Calculated properties

* cubic Zr4Ni7Ge6 [Im-3m]: r2SCAN magnitude of e²qQ/h at the Ge site 35.9 MHz, maximum germanium nuclear quadrupole resonance (NQR) frequency 5.99 MHz
* triclinic C14H16N6NiO4S2 [P-1]: r2SCAN+rVV10 magnitude of e²qQ/h at the S site 36.5 MHz, maximum sulfur nuclear quadrupole resonance (NQR) frequency 18.3 MHz
* Ag2ScAlTe4 [I-4]: r2SCAN+rVV10 magnitude of e²qQ/h at the Al site 0.265 MHz, maximum aluminum nuclear quadrupole resonance (NQR) frequency 0.079 MHz, EFG tensor eigenvalue Vzz for Te 17.8 ×10²¹ V/m², EFG asymmetry parameter η at the Te site 0.52
* trigonal CeUVO6 [P-31c]: r2SCAN+U magnitude of e²qQ/h at the O site 1.48 MHz, maximum oxygen nuclear quadrupole resonance (NQR) frequency 0.412 MHz
* Ba4Bi2N [I4/mmm]: r2SCAN+rVV10 magnitude of e²qQ/h at the N site 0.255 MHz, maximum nitrogen nuclear quadrupole resonance (NQR) frequency 0.191 MHz
* orthorhombic BaPd2In [Pmmn]: r2SCAN magnitude of e²qQ/h at the Pd site 148 MHz, maximum palladium nuclear quadrupole resonance (NQR) frequency 44.1 MHz, EFG tensor eigenvalue Vzz for In 13.9 ×10²¹ V/m², EFG asymmetry parameter η at the In site 0.27, magnitude of e²qQ/h at the In site 259 MHz, maximum indium nuclear quadrupole resonance (NQR) frequency 42.9 MHz
* CuGa3As2Te2 [P-4m2]: r2SCAN+rVV10 magnitude of e²qQ/h at the As site 10.6 MHz, maximum arsenic nuclear quadrupole resonance (NQR) frequency 5.54 MHz, EFG tensor eigenvalue Vzz for Te -31.7 ×10²¹ V/m², EFG asymmetry parameter η at the Te site 0.42
* monoclinic ZnGeP [C2/m]: r2SCAN magnitude of e²qQ/h at the Ge site 26.1 MHz, maximum germanium nuclear quadrupole resonance (NQR) frequency 4.03 MHz, EFG tensor eigenvalue Vzz for P -7.24 ×10²¹ V/m², EFG asymmetry parameter η at the P site 0.92